Crystal  Symmetry  Case  Functional  Remark  Result
ruthenocene (RuCp2) on the adsorbate-free Re(0001) surface  -  coverage 0.95 per nm², reacted: split into RuC10H8 (on Re) and 2 × H (on Re), 2 C-H bonds opened  vdW-DF2  the same calculation in r2SCAN+rVV10 missed its lab check; other products may be lower  reactive chemisorption energy, gas-phase reference (negative = exothermic) -0.90 eV
cubic boron nitride  -  complex formed by Mg on the B site and Be on the B site (MgB–BeB), Q = -1, S = 1/2, point group ~Cs  r²SCAN on HSE06 geometries  -  spin population summed over all B atoms -0.02 electrons; spin population summed over all Be atoms 0.00 electrons; spin population summed over all Mg atoms 0.03 electrons; spin population summed over all N atoms 0.99 electrons
amorphous TeO2  -  reaction Te-O + HF → Te-F + H-O of one molecule with one Te-O bond, at one 1.89 Å bond picked for a low transition state, with the attacked Te bonded to 4 O, and the leaving O to 2 Te at an angle of 107° to the bond  r²SCAN on r²SCAN+rVV10 geometries  not checked against measurements; a learned potential made the glass  reactant complex energy with respect to the isolated molecule and the empty glass -0.63 eV
zinc-blende GaAs  F-43m  Zn on Ga's site next to a vacancy of As, charge +2, atom: Ga with 3 As at 2.39 to 2.40 Å, 3.0 Å from the defect  r²SCAN ΔSCF  such values missed their lab check, which had only other elements; one k-point can split like atoms by about 0.3 eV; less sure, as charge may have moved towards the hole  Ga 2p core-level shift relative to the perfect crystal 1.01 eV; final-state term of the Ga 2p CLS (referenced to the defect-free bulk) -0.04 eV
monoclinic ZrO2  P21/c  Si on Zr's site next to Ti on Zr's site, charge +1, spin 1/2, about C1 symmetry  HSE06  a lower, rearranged state exists  spin population summed over all O atoms 1.03 electrons; spin population summed over all Si atoms -0.01 electrons; spin population summed over all Ti atoms 0.00 electrons; spin population summed over all Zr atoms -0.02 electrons
interface diffusion of Ru along the Rh(111)‖3C-SiC(111) coincidence interface (Si-terminated 3C-SiC)  -  4:3 supercell match, relative rotation 30°, with the strain (0.7% and 0.7%) applied to SiC  RPBE  the same calculation in r2SCAN missed its lab check; an idealized interface  Ru_Rh–V_Rh pair migration barrier along [-101] 1.88 eV; Ru_Rh–V_Rh pair migration barrier along [1-21] 1.88 eV
gas-phase dissociation ScCl2(NMe2)⁻ → ScCl2 + NMe2⁻  -  -  ωB97M-V//ωB97X-D3(BJ)  not checked against measurements; unsure, as CCSD(T) disagrees  dissociation energy (T = 0 K) 4.49 eV
hydroxylated monoclinic HfO2(-111) slab carrying 2.3 terminal OH groups, 2.3 bridging OH groups and 2.3 H2O molecules per square nanometer of surface  -  C atom (in C12H33HfN4; bonded to 3 H and C; one of 4 alike) of reacted Hf(NEtMe)4 (turned into C12H33HfN4 (with H from the slab, on Hf and O)), surface coverage 0.76 nm⁻²  PBEsol ΔSCF on r²SCAN+rVV10 geometries  not checked against measurements; other products may be lower  C 1s core-level shift (CLS) relative to the C atom with 3 H and one C as nearest neighbors in the free Hf(NEtMe)4 molecule -0.38 eV